Computed values

formula & symmetry & case & functional & remark & result & measured \\
\hline
Ba$_2$ScSnO$_6$ & Fm$\bar{3}$m, #225 & - & LAK & - & volume 14.8 Å³/atom & - \\
In$_2$Al$_4$P$_3$Sb$_3$ & P3m1, #156 & -3% (11$\bar{2}$0) biaxial strain & r²SCAN & - & strain normal to the (11-20) plane 2.214 % & - \\
TiGeO$_4$ & I4$_1$/a, #88 & - & HSE06 & - & computed band gap 4.31 eV & - \\
Ta$_2$Nb$_2$CN & P3m1, #156 & -2% (0001) biaxial strain & r²SCAN & - & computed band gap 0.00 eV & - \\
NaLuP$_2$O$_6$ & R3, #146 & - & SevenNet-l3i5 (machine-learned potential) & doubtful: it relaxed to a cell whose proportions differ from the given one's by over 8% & formation energy -2.31 eV/atom & - \\
WNi & Cmcm, #63 & - & r²SCAN & - & volume 13.0 Å³/atom & - \\
LuMgTi$_4$Co$_6$ & I4/mmm, #139 & - & LDA & - & computed band gap 0.00 eV & - \\
Hf$_5$S & C2/m, #12 & - & GGA-PBEsol & - & volume 20.3 Å³/atom & - \\
Cs2MgH4 & I4/mmm & -1.2% biaxial strain in the (100) plane & HSE06 & - & computed band gap 4.01 eV & - \\
Tl$_3$ClBr$_2$ & P$\bar{3}$m1, #164 & - & r²SCAN & - & computed band gap 2.55 eV & - \\
HfPtNi$_2$ & P4/mmm, #123 & lattice fixed to that of HfPtPd$_2$ & PBEsol+DMFT & - & largest lasting moment of a d shell in the paramagnet 0.036 μB; largest instantaneous moment of a d shell 1.026 μB; mass enhancement of the quasiparticles 1.241 & - \\
Na2NbO3F & I4mm & - & r²SCAN & - & density 3.681 g/cm³; mean distance to the nearest neighbour 2.027 Å; lattice constant a 3.914 Å; lattice constant c 12.12 Å; mean distance from the Na site to its 9 nearest neighbours 2.672 Å & - \\
Ca$_2$MnI$_6$ & P$\bar{3}$1m, #162 & - & HISS & - & largest spin moment on one atom 4.755 μB & - \\
Ga4S4TeSe & Imm2 & on the lattice of Al4S4TeSe & r²SCAN & without LO-TO splitting & highest zone-center phonon 394 cm-1 & - \\
M'-YTaO4 & P2/c & - & GGA-PBEsol & - & lowest optical phonon at the zone centre (negative if imaginary) 118.7 cm⁻¹ & - \\
SiCN$_2$ & Pmn2$_1$, #31 & - & PBEsol+D3 & - & hole mass (harmonic mean over directions) 0.553 m_e & - \\
AgLaCoAl$_2$ & P4/mmm, #123 & - & SevenNet-l3i5 (machine-learned potential) & - & formation energy -0.16 eV/atom & - \\
W$_2$CoNi & Pmm2, #25 & - & GGA-PBEsol & - & bulk modulus 298 GPa & - \\
MgGa$_2$S$_3$Te & P1, #1 & - & rMS-RPBEl & doubtful & hole mass (harmonic mean over directions) 0.634 m_e & - \\
MnRh$_2$In & R$\bar{3}$m, #166 & - & SevenNet-0 (machine-learned potential) & - & volume 15.6 Å³/atom & - \\
Mg4STe3 & P3m1 & - & r²SCAN & - & formation energy -1.17 eV/atom & - \\
AgIn$_3$As$_2$Te$_2$ & P$\bar{4}$m2, #115 & - & GGA-PBEsol & - & elastic constant C44 24.09 GPa; Poisson's ratio (Hill average) 0.335; longitudinal speed of sound in a polycrystal 3.569 km/s; transverse speed of sound in a polycrystal 1.777 km/s; elastic Debye temperature 189.9 K & - \\
Cd$_3$Zn$_4$Se$_7$ & R3m, #160 & +1% (0001) biaxial strain & MACE-MPA-0+D3(BJ) (machine-learned potential) & - & volume 25.6 Å³/atom & - \\
β-C$_2$H$_2$O$_4$ & - & - & G0W0+BSE & - & binding energy of the lowest direct exciton 3.128 eV; energy of the lowest bright exciton 6.573 eV; refractive index at 589 nm with excitons 1.576 & - \\
W$_4$Si$_3$Ge$_5$ & Imm2, #44 & at 5 GPa & PET-OMAD-S (machine-learned potential) & - & lowest optical phonon at the zone centre (negative if imaginary) 137.9 cm⁻¹ & - \\
BaCoSiO$_6$ & P312, #149 & - & SevenNet-l3i5 (machine-learned potential) & not the ground state & volume 13.4 Å³/atom & - \\
Lu$_2$HfN$_3$ & P$\bar{3}$m1, #164 & lattice fixed to that of Y$_2$HfN$_3$ & GGA-PBEsol & - & density of states within about 0.2 eV of the Fermi level 0.175 states/eV per atom & - \\
ZnHg$_3$Te$_4$ & R3m, #160 & lattice fixed to that of ZnCd$_3$Te$_4$ & r²SCAN & without LO-TO splitting & highest zone-center phonon 177 cm-1 & - \\
α-ThSi2-type LaGe$_2$ & - & uniaxial strain ε = +0.5% along [001] & HSE06 & without LO-TO splitting & highest zone-center phonon 218 cm-1 & - \\
VWSi2C4 & P3m1 & - & r2SCAN+SOC & - & density of states within about 0.2 eV of the Fermi level 0.311 states/eV per atom & - \\
Pb3O4 & Pbam & +1.5% biaxial strain in the (100) plane & GGA-PBEsol & - & static dielectric constant 27.7 & unstrained Pb3O4 (P42/mbc): static permittivity 17.8 \\
Mg2GeSe4 & Fd-3m & at 4.5 GPa & r²SCAN & - & lowest optical phonon at the zone centre (negative if imaginary) 61.76 cm⁻¹ & - \\